First-principles data

Bi<sub>14</sub>Mo<sub>5</sub>O<sub>36</sub> (space group C2), antisite Mo on the Bi sublattice (MoBi), site 4c at 0.24 0.0 0.81, in the growth that favours it most; r²SCAN with HSE06 band edges (remark: further charges may be stable); formation energy (E<sub>F</sub> = E<sub>g</sub>/2) 0.04 eV
smirnite (Bi<sub>2</sub>O<sub>2</sub>(TeO<sub>3</sub>)), N on the O site (NO), site 8d at 0.43 0.14 0.21, in the growth that favours it most; r²SCAN+rVV10 with HSE06 band edges; formation energy (E<sub>F</sub> = E<sub>g</sub>/2) 3.08 eV
Sc<sub>6</sub>TeO<sub>12</sub> (space group R-3), Te vacancy (VTe), in the growth that favours it most; r²SCAN with HSE06 band edges (remark: further charges may be stable); formation energy (E<sub>F</sub> = E<sub>g</sub>/2) 8.09 eV
HgBeSe<sub>2</sub> (space group I-42d), Br on the Se site (BrSe), in the growth that favours it most; r²SCAN with HSE06 band edges; formation energy (E<sub>F</sub> = E<sub>g</sub>/2) 0.41 eV
HgCd3Cl8 (space group R-3m), Hg on Cd's site, in equilibrium with the phases into which the crystal would decompose; r²SCAN+rVV10 with HSE06 band edges (remark: further charges may be stable); formation energy (E<sub>F</sub> = E<sub>g</sub>/2) 0.09 eV
Bi6Ti3TeO18 (space group P1), N on O's site, site 1a at 0.39 0.36 0.41, in the growth that favours it most; r²SCAN with HSE06 band edges; formation energy (E<sub>F</sub> = E<sub>g</sub>/2) 3.89 eV
SrMg3SiN4 (space group I41/a), N vacancy, site 16f at 0.05 0.08 0.2, in the growth that favours it most; r²SCAN with HSE06 band edges (remark: further charges may be stable); formation energy (E<sub>F</sub> = E<sub>g</sub>/2) 1.01 eV
Ag<sub>25</sub>Bi<sub>3</sub>O<sub>18</sub> (space group P-3), interstitial H atom (H<sub>i</sub>), in equilibrium with the phases into which the crystal would decompose; r²SCAN with HSE06 band edges (remark: further charges may be stable); formation energy (E<sub>F</sub> = E<sub>g</sub>/2) 0.10 eV
alpha-stannous sulfide, Sn vacancy (VSn), in the growth that favours it most; r²SCAN+rVV10 with HSE06 band edges (remark: further charges may be stable); formation energy (E<sub>F</sub> = E<sub>g</sub>/2) 0.67 eV
AgCu<sub>2</sub>PS<sub>4</sub> (space group Pmn2<sub>1</sub>), Mg on the Cu site (MgCu), in the growth that favours it most; r²SCAN with HSE06 band edges (remark: further charges may be stable); formation energy (E<sub>F</sub> = E<sub>g</sub>/2) 1.28 eV
Ag<sub>2</sub>In<sub>2</sub>SeS<sub>3</sub> (space group C2), Sr on the Ag site (SrAg), in the growth that favours it most; r²SCAN+rVV10 with HSE06 band edges; formation energy (E<sub>F</sub> = E<sub>g</sub>/2) 0.98 eV
Cu<sub>2</sub>HfTe<sub>3</sub> (space group C2/m), Te self-interstitial (Te<sub>i</sub>), in the growth that favours it most; r²SCAN with HSE06 band edges (remark: further charges may be stable); formation energy (E<sub>F</sub> = E<sub>g</sub>/2) 2.01 eV
hafnium trisulphide (space group P2<sub>1</sub>/m), N on the S site (NS), site 2e at 0.62 0.25 0.83, in the growth that favours it most; r²SCAN+rVV10 with HSE06 band edges; formation energy (E<sub>F</sub> = E<sub>g</sub>/2) 2.60 eV
MgCdTe<sub>2</sub> (space group Pmc2<sub>1</sub>), interstitial H atom (H<sub>i</sub>), in the growth that favours it most; r²SCAN+rVV10 with HSE06 band edges; formation energy (E<sub>F</sub> = E<sub>g</sub>/2) 2.07 eV
boron disulfide (space group P2<sub>1</sub>/c), O on the S site (OS), site 4e at 0.24 0.03 0.27, in the growth that favours it most; r²SCAN+rVV10 with HSE06 band edges; formation energy (E<sub>F</sub> = E<sub>g</sub>/2) 0.50 eV
Ba3MgNb2O9 (space group P-3m1), Al on Mg's site, in the growth that favours it most; r²SCAN with HSE06 band edges (remark: further charges may be stable); formation energy (E<sub>F</sub> = E<sub>g</sub>/2) -1.53 eV
La2O2(SO4) (space group C2/c), interstitial O, in the growth that favours it most; r²SCAN with HSE06 band edges; formation energy (E<sub>F</sub> = E<sub>g</sub>/2) 1.79 eV
tungsten sulfide selenide (space group P-6m2), vanadium on the W site, site 1a at 0 0 0, in the growth that favours it most; r²SCAN+rVV10 with HSE06 band edges (remark: further charges may be stable); formation energy (E<sub>F</sub> = E<sub>g</sub>/2) -0.06 eV
ferroelectric strontium bismuth tantalum oxide, F on the O site (FO), site 4a at 0 0.21 0.48, in the growth that favours it most; r²SCAN with HSE06 band edges; formation energy (E<sub>F</sub> = E<sub>g</sub>/2) -0.61 eV
Li4InAsO6 (space group C2), In on Li's site, site 2a at 0 0.67 0, in the growth that favours it most; r²SCAN with HSE06 band edges (remark: further charges may be stable); formation energy (E<sub>F</sub> = E<sub>g</sub>/2) 0.39 eV
Bi<sub>2</sub>AsS<sub>2</sub> (space group C2/m), Bi vacancy (VBi), site 4i at 0.27 0 0.83, in the growth that favours it most; r²SCAN+rVV10 with HSE06 band edges (remark: further charges may be stable); formation energy (E<sub>F</sub> = E<sub>g</sub>/2) 1.69 eV
Mg2GeSe4 (space group Pnma), Al on Ge's site, in the growth that favours it most; r²SCAN with HSE06 band edges (remark: further charges may be stable); formation energy (E<sub>F</sub> = E<sub>g</sub>/2) 0.16 eV
Cu<sub>2</sub>ZnSiTe<sub>2</sub>S<sub>2</sub> (space group C2), P on the Si site (PSi), in the growth that favours it most; r²SCAN with HSE06 band edges; formation energy (E<sub>F</sub> = E<sub>g</sub>/2) 2.18 eV
monoclinic BIT, interstitial H atom (H<sub>i</sub>), in the growth that favours it most; r²SCAN with HSE06 band edges (remark: further charges may be stable); formation energy (E<sub>F</sub> = E<sub>g</sub>/2) 0.43 eV